According to r²SCAN+rVV10 on rev-vdW-DF2 geometries, an ordered monolayer of the carboxylic acid C13H26O2 (R-COOH → RCOO* + ½ H2, R = dodecyl) on adsorbate-free Ni(111) surface (remark: this kind of calculation missed its lab check) has a grafting density giving the lowest per-molecule energy (of 3.85, 4.81 and 5.5) of 3.85 molecules/nm².
According to r²SCAN ΔSCF on r²SCAN+rVV10 geometries, a surface Cu atom (bonded to 9 Cu, and to C of the adsorbate; 0.1 Å above the adsorbate-free surface's top heavy atom; one of 3 alike) beside reacted CdMe2 (split into CH3Cd (on Cu) and CH3 (on Cu)) on bare Cu(111) slab (1.14 nm⁻² coverage) (remark: its lab check passed, but had no case like this; other products may be lower) has a Cu 2p3/2 binding energy (referenced to the Fermi level, calibrated to one measured line) of 932.63 eV, a Cu 2p3/2 relative binding energy (substrate line set to zero) of -0.18 eV, a Cu 2p3/2 core-level shift excluding final-state screening, relative to the same line of the substrate of -0.20 eV and a final-state relaxation term in BE(Cu 2p3/2) − BE(substrate Cu 2p3/2) of 0.02 eV.
At the rev-vdW-DF2 level, the reaction Zr(CH3O)(MeCp)* → Zr(MeCp)* + CH3O* on Si-terminated ZrSi2(021) (axes c < a < b) shows a Zr-O bond length in the transition state (breaking bond) of 2.96 Å, a ν‡ (magnitude of the imaginary frequency, fixed slab) of 72 cm⁻¹, a net charge on the adsorbate at the saddle point (Bader partitioning) of 0.19 e and a ZPE correction to E_a,fwd of -0.02 eV.
At the LAK with a full core hole on r²SCAN geometries level, an O atom (neighbours Ga at 1.85 Å (which has 4 O), Zn at 1.99 Å (4 O), In at 2.10 Å (5 O); 2.66 Å from the defect) at an O vacancy (charge 0; the missing O was bonded to 1 In, 1 Ga and 2 Zn; nearest metals Ga at 1.5 Å, Zn at 1.5 Å, Zn at 2.3 Å, In at 2.7 Å and Ga at 3.4 Å) in a-In–Ga–Zn–O with cation ratio In:Ga:Zn = 1:3:2 (1 eV broadening applied, energy calibrant: measured ZnO peak) (remark: such values missed their lab check; a learned potential made the glass) shows a leading-edge position of the O K-edge XAS at σ_abs = 0.25 Mb of 532.05 eV, an O K-edge XAS centroid (528–548 eV) of 538.51 eV, a location of the 1st of 3 maxima in the O K-edge absorption cross-section of 533.8 eV, an O K-edge XAS peak position (peak 2 of 3) of 536.7 eV and an E_peak (O K-edge absorption, peak 3 of 3) of 538.4 eV.
According to r²SCAN+rVV10, a gain peak (mostly the symmetric C-H stretch of CH3 bonded to Si) in the infrared difference spectrum (after less before, reacting groups only, field normal to the surface, 20 cm-1 line width) of the step SiH3CH3(g) → SiH3* + CH3* (at the two atoms of one dimer (bare Si and bare Si)) on Si(001)-2×1 with all other surface sites capped by H (cell area 2.4 nm²) (remark: the product may have lower forms) has a harm. freq. of 3022 cm⁻¹.
At the optB88-vdW on rev-vdW-DF2 geometries level, an ordered monolayer of the thiol C11H25NS (R-SH → RS* + H*, R = 11-aminoundecyl, H* on a surface anion) on bare w-ZnO(10-10) (remark: not checked against measurements; a small difference, which magnifies errors) shows an energy change per molecule added on taking the packing density from 2.98 to 3.98 per nm² (negative if energy is released) of -2.9 eV and an energy change per molecule added on taking the packing density from 3.98 to 4.47 per nm² (negative if energy is released) of -3.0 eV.
At the r2SCAN level, the Te self-interstitial (Teᵢ) in CdTe (net magnetization 0 μB (q = +2), 1 μB (q = +1)) (remark: the same atoms are lower as another defect; one charge would lose its carrier to a band; such energies were too low in their lab check) shows a classical (Franck-Condon) emission energy for radiative electron capture at charge +2 of 0.54 eV and an E_abs for hole photoemission to the valence band from q = +2 (vertical) of 0.64 eV.
According to r²SCAN+rVV10, MeNH2 adsorbed on bare monoclinic HfO2(-111) (coverage 0.76 × 10¹⁴ cm⁻², molecular state) has an adsorption energy (negative if bound) of -1.61 eV.